L10 AuCu (No. 123), -1% strain applied along the [100] axis; DFT-PBEsol; DOS near E_F (about ±0.2 eV) 0.266 states/eV per atom; avg. Fermi velocity v_F 9.887 10⁵ m/s; total energy per atom referenced to zero strain 0.666 meV atom⁻¹; σ_uniaxial (tensile > 0) -1.663 GPa
Zr₂N (No. 162); r²SCAN-L; DOS near E_F (about ±0.2 eV) 0.859 states/eV per atom
AuInPd₂ (No. 99); DFT-PBEsol; DOS near E_F (about ±0.2 eV) 0.358 states/eV per atom
L12 Ni₃Si; BEEF-vdW; DOS near E_F (about ±0.2 eV) 0.597 states/eV per atom; avg. Fermi velocity v_F 1.428 10⁵ m/s
MoCr₇ (No. 139), (001) in-plane biaxial strain of -1%; DFT (LDA); DOS near E_F (about ±0.2 eV) 0.761 states/eV per atom
V₂Sn (No. 139), (100) in-plane biaxial strain of -2%; GAM; DOS near E_F (about ±0.2 eV) 0.709 states/eV per atom; avg. Fermi velocity v_F 3.224 10⁵ m/s; total energy per atom referenced to zero strain 11.30 meV atom⁻¹; mean biaxial stress (tension positive) -5.425 GPa
ZrRuPtZn (Pmmm); hybrid DFT (HSE06); DOS near E_F (about ±0.2 eV) 0.138 states/eV per atom
MoPt₃ (No. 59); DFT (r2SCAN); DOS near E_F (about ±0.2 eV) 0.657 states/eV per atom
ZrPt₂Ga (No. 194); hybrid DFT (HSE06); DOS near E_F (about ±0.2 eV) 0.373 states/eV per atom; G_VRH 67.71 GPa; E_Hill 182.0 GPa; single-crystal elastic constant C11 302.1 GPa; single-crystal elastic constant C12 163.6 GPa; single-crystal elastic constant C13 122.0 GPa
CdLa₃O (No. 221), ε = +2% along [110], all other strain components zero; r²SCAN+D3(BJ) (remark: doubtful); DOS near E_F (about ±0.2 eV) 0.624 states/eV per atom
Ta3W2Mo (Cmm2); optB88-vdW; DOS near E_F (about ±0.2 eV) 0.721 states/eV per atom
Nd₃SnN (No. 221); hybrid DFT (HSE06); DOS near E_F (about ±0.2 eV) 0.465 states/eV per atom; spin polarization around the Fermi energy 17.12 %; max. atomic spin moment m_s 2.970 Bohr magnetons